We ran ωB97M-V//ωB97X-D3(BJ) on the gas-phase ion-pair dissociation e⁻ + FeOBr2 → FeBr2⁺ + O⁻ + e⁻ (remark: not checked against measurements; unsure, as CCSD(T) disagrees) and found that its Eth (thermochemical, 0 K) is 10.43 eV.
When the gas-phase dissociative electron attachment e⁻ + RhCp(PF3) → RhCp + PF3⁻ is calculated with PBE0-D3(BJ)//ωB97X-D3(BJ) (remark: not checked against measurements; a ground state's spin is unsure), the Eth (thermochemical, 0 K) is 2.13 eV.
When dissociative electron capture by gaseous HOBr to give OH + Br⁻ is calculated with B2GP-PLYP-D3(BJ)//ωB97X-D3(BJ) (remark: not checked against measurements), the Eth (thermochemical, 0 K) is -1.26 eV.
When the SeCl⁺ + Cl + 2e⁻ channel in electron ionization of gaseous SeCl2 is calculated with ωB97M-V//ωB97X-D3(BJ) (remark: not checked against measurements), the Eth (thermochemical, 0 K) is 11.79 eV.
We ran CCSD(T)//ωB97X-D3(BJ) on the gas-phase dissociative ionization e⁻ + InH2Me → InHMe + H⁺ + 2 e⁻ (remark: not checked against measurements) and found that its Eth (thermochemical, 0 K) is 16.64 eV.
We ran B2GP-PLYP-D3(BJ)//ωB97X-D3(BJ) on the gas-phase dissociative ionization e⁻ + AlCl2(dmae) → AlCl(dmae) + Cl⁺ + 2 e⁻ (dmae: 2-dimethylaminoethoxo) (remark: not checked against measurements) and found that its Eth (thermochemical, 0 K) is 18.27 eV.
When the gas-phase ion-pair dissociation e⁻ + IrCl3(OH) → IrCl2(OH)⁺ + Cl⁻ + e⁻ is calculated with CCSD(T)//ωB97X-D3(BJ) (remark: not checked against measurements), the Eth (thermochemical, 0 K) is 7.89 eV.
When the gas-phase electron-impact dissociative ionization WFCl3 + e⁻ → Cl⁺ + WFCl2 + 2e⁻ is calculated with r2SCAN-D4//ωB97X-D3(BJ) (remark: not checked against measurements), the Eth (thermochemical, 0 K) is 16.99 eV.
When the gas-phase dissociative ionization e⁻ + nBuSH → nBu + SH⁺ + 2 e⁻ (parent molecule: 1-butanethiol) is calculated with B2GP-PLYP-D3(BJ)//ωB97X-D3(BJ) (remark: not checked against measurements), the Eth (thermochemical, 0 K) is 13.34 eV.
We ran PBE0-D3(BJ)//ωB97X-D3(BJ) on dissociative attachment (e + FeF → Fe + F⁻, gas phase) (remark: not checked against measurements; a ground state's spin is unsure) and found that its Eth (thermochemical, 0 K) is 1.54 eV.
We ran B2GP-PLYP-D3(BJ)//ωB97X-D3(BJ) on dissociative electron capture by gaseous SiOClBr to give SiOBr + Cl⁻ (remark: not checked against measurements) and found that its Eth (thermochemical, 0 K) is 0.67 eV.
We ran B2GP-PLYP-D3(BJ)//ωB97X-D3(BJ) on the gas-phase dissociative electron attachment e⁻ + AsH(OMe) → As(OMe)⁻ + H (remark: not checked against measurements) and found that its Eth (thermochemical, 0 K) is 1.96 eV.
When the gas-phase dissociative electron attachment e⁻ + HfEtCl2 → HfEtCl + Cl⁻ is calculated with CCSD(T)//ωB97X-D3(BJ) (remark: not checked against measurements; the spin-orbit correction may lower a closed shell slightly too much), the Eth (thermochemical, 0 K) is 1.53 eV.
We ran r2SCAN-D4//ωB97X-D3(BJ) on the gas-phase ion-pair dissociation e⁻ + H2CS → CH2⁺ + S⁻ + e⁻ (remark: not checked against measurements) and found that its Eth (thermochemical, 0 K) is 13.81 eV.
We ran ωB97M-V//ωB97X-D3(BJ) on dissociative electron ionisation of isolated Mo(C6H6)(CO)2 (products: Mo(C6H6)(CO), CO⁺, 2 e⁻) (remark: not checked against measurements) and found that its Eth (thermochemical, 0 K) is 16.07 eV.
We ran ωB97M-V//ωB97X-D3(BJ) on the gas-phase ion-pair formation e⁻ + 4-NCC6H4NH2 → C7H5N2⁺ (SMILES N#Cc1ccc([NH])cc1) + H⁻ + e⁻ (parent molecule: 4-aminobenzonitrile) (remark: not checked against measurements) and found that its Eth (thermochemical, 0 K) is 11.77 eV.
We ran ωB97M-V//ωB97X-D3(BJ) on dissociative electron ionisation of isolated Ge(NH2)4 (products: Ge(NH2)3, NH2⁺, 2 e⁻) (remark: not checked against measurements) and found that its Eth (thermochemical, 0 K) is 14.87 eV.
We ran B2GP-PLYP-D3(BJ)//ωB97X-D3(BJ) on the gas-phase dissociative ionization e⁻ + Ni(CO)2(NCMe) → Ni(CO)(NCMe) + CO⁺ + 2 e⁻ (NCMe: acetonitrile) (remark: not checked against measurements) and found that its Eth (thermochemical, 0 K) is 15.52 eV.
We ran CCSD(T)//ωB97X-D3(BJ) on the RuCl3⁺ + O + 2e⁻ channel in electron ionization of gaseous RuOCl3 (remark: not checked against measurements; some of this molecule's thresholds have a large triples correction) and found that its Eth (thermochemical, 0 K) is 13.76 eV.
When dissociative electron capture by gaseous SnH2(OH2) to give SnH(OH2) + H⁻ is calculated with ωB97M-V//ωB97X-D3(BJ) (remark: not checked against measurements), the Eth (thermochemical, 0 K) is 1.99 eV.
We ran ωB97M-V//ωB97X-D3(BJ) on the AlFI⁺ + F + 2e⁻ channel in electron ionization of gaseous AlF2I (remark: not checked against measurements) and found that its Eth (thermochemical, 0 K) is 14.25 eV.
When electron-impact cracking of SiH3(NiPr2) gas to SiH3⁺ + NiPr2 + 2e⁻ is calculated with CCSD(T)//ωB97X-D3(BJ) (remark: not checked against measurements), the Eth (thermochemical, 0 K) is 11.85 eV.
We ran ωB97M-V//ωB97X-D3(BJ) on the gas-phase dissociative ionization e⁻ + MoO2EtCl → Mo(O)EtCl + O⁺ + 2 e⁻ (remark: not checked against measurements; a ground state's spin is unsure) and found that its Eth (thermochemical, 0 K) is 19.96 eV.
When the gas-phase dissociative electron attachment e⁻ + Mg(vinyl)Cl → MgCl⁻ + C2H3 is calculated with ωB97M-V//ωB97X-D3(BJ) (remark: not checked against measurements), the Eth (thermochemical, 0 K) is 1.50 eV.